First-principles data

## α-cristobalite SiO2(101) surface with 4.9 single silanol groups per nm², band of the Si-O stretch of OH bonded to Si (mixed with the motion of the slab's own bonds; 4 modes per cell) at the reacting site after the step In-O-H* + HfCl4 → In-O-HfCl3* + HCl (earlier: InMe3 binds at O-H and loses Me as CH4, then H2O replaces the grafted group's Me with OH, releasing CH4 (twice)), supercell cross-section 1.6 nm²
r2SCAN+rVV10 results
remark: such values missed their lab check in r2SCAN+rVV10; the product may have lower forms
harmonic wavenumber of the lowest mode in the band: 960 cm⁻¹
highest harmonic frequency in the band: 984 cm⁻¹
harmonic IR band position for out-of-plane polarization: 976 cm⁻¹
ν̃_harm for in-plane polarised light: 967 cm⁻¹

## β-phase Si3N4 (0001) surface with areal densities of 6.0 NH2/nm² and 6.0 NH/nm², band of the scissor of NH2 bonded to Hf (mixed with the scissor of NH2 bonded to Hf and Si; 2 modes per cell) at the reacting site after the step N-HfCl2(NH2)* + NH3 → N-HfCl(NH2)2* + HCl (earlier: HfCl4 binds at N-H and loses Cl as HCl, then NH3 replaces the grafted group's Cl with NH2, releasing HCl), supercell cross-section 1.5 nm²
r2SCAN+rVV10 results
remark: such values missed their lab check in r2SCAN+rVV10; the product may have lower forms
harmonic wavenumber of the lowest mode in the band: 1535 cm⁻¹
highest harmonic frequency in the band: 1547 cm⁻¹
harmonic IR band position for out-of-plane polarization: 1547 cm⁻¹
ν̃_harm for in-plane polarised light: 1537 cm⁻¹

## clean (0001) surface of ruthenium, band of the bend of CH bonded to two C and Ru (mixed with the C-C stretch of CH bonded to two C and Ru; the 2nd highest in wavenumber of 7 such; 2 modes per cell) at the reacting site after the step C5H5* → C5H4* + H* (earlier: Cp is adsorbed alone), supercell cross-section 1.0 nm²
r2SCAN+rVV10 results
remark: such values missed their lab check in r2SCAN+rVV10; the product may have lower forms
harmonic wavenumber of the lowest mode in the band: 1231 cm⁻¹
highest harmonic frequency in the band: 1245 cm⁻¹